First-principles data

Formula, Space group, Case, Theory, Remark, Result
wurtzite aluminium nitride, -, "Ar_i defect, optimal growth conditions for doping, Ar at 0 eV on a chemical-potential scale where the pure element is 0", r2SCAN with HSE06 band edges, a lower state may be missing; not converged with the cell's size; an unsure finite-size correction; not checked against measurements, formation energy with Fermi level at valence band top (charge +2) 7.49 eV
the gas-phase dissociative electron attachment e⁻ + CoOBr → CoO⁻ + Br, -, -, PBE0-D3(BJ)//ωB97X-D3(BJ), not checked against measurements; a ground state's spin is unsure, thermochemical threshold energy at 0 K 2.00 eV
rutile GeO2, P42/mnm, "vacancy of Ge next to interstitial H, charge -2, spin 1/2, about Cs symmetry, nucleus: H with 1 O at 0.98 Å, part of the defect, 2.95 Å from the atom with the most spin", PBEsol on HSE06 geometries, -, isotropic ¹H hyperfine coupling a -0.05 MHz; axial ¹H hyperfine coupling b (A∥ = a + 2b) 1.43 MHz; net spin on the atom (in its Voronoi cell) -0.001 electrons
the reaction SiCl(CH3)3* → SiCl(CH3)2* + CH3* on Ir(111), -, -, harmonic transition-state theory on rev-vdW-DF2, "this method missed its lab check on barriers; a lower path, on which other bonds change too, may exist", "log10 of the forward rate constant in s⁻¹ (200 °C) -2.5; log10 of the forward rate constant in s⁻¹ (300 °C) 0.0; log10 of the forward rate constant in s⁻¹ (400 °C) 1.7; log10 of the backward rate constant in s⁻¹ (300 °C, per site at unit coverages) -9.1; log10 of the reaction probability per collision from the gas (300 °C) -10.9"
"O-doped InP (F-43m, 7.3×10²⁰ cm⁻³, 3.7% of P sites substituted)", -, "ordered doping with neutral centers, lattice parameters constrained to undoped r2SCAN+rVV10 values, excluding spin-orbit coupling", r2SCAN meta-GGA, not checked against measurements; its carriers are neither clearly free nor bound; the conduction band edge is ill-defined, shift on doping of the lowest level into which the conduction band edge splits -1.051 eV; spectral weight of the lowest level into which the conduction band edge splits 36 %; shift on doping of the second-lowest level into which the conduction band edge splits 0.326 eV; spectral weight of the second-lowest level into which the conduction band edge splits 59 %
aqueous cleavage of the Si-O bond of SiH(OH)2-OSiH3 (a cluster model of hydrogen silsesquioxane) by water (helped by H3PO4), -, "3 additional explicit water molecules, 1 M etchant, associative mechanism", ωB97M-V/SMD//B3LYP-D4, this method missed its lab check; the change with temperature is unreliable, "Gibbs energy barrier at 80 °C (largest rise from the reactants or any minimum reached first) 95.3 kJ/mol; log10 of the Eyring rate per bond in s⁻¹ (80 °C, 1 mol/L of etchant) -1.2; Gibbs energy barrier at 160 °C (largest rise from the reactants or any minimum reached first) 113.0 kJ/mol; log10 of the Eyring rate per bond in s⁻¹ (160 °C, 1 mol/L of etchant) -0.7"
Mg_Mo defect 1.1 Å beneath the Si-terminated surface of tetragonal MoSi2(112), -, structural relaxation displaces magnesium from the site, rev-vdW-DF2, -, height of Mg above the clean surface's top atoms -0.14 Å; displacement of Mg from the lattice site 1.07 Å; distance from Mg to the nearest Si 2.65 Å; Bader charge of Mg 1.48 e; largest displacement of a host atom 0.96 Å
C40 TaSi2, P6222, -, RPBE + Boltzmann transport, the same calculation in r2SCAN missed its lab check, phonon-limited resistivity at 295 K (along a) 42.1 μΩ cm; phonon-limited resistivity at 295 K (along c) 24.3 μΩ cm; phonon-limited resistivity at 295 K (averaged over directions) 33.8 μΩ cm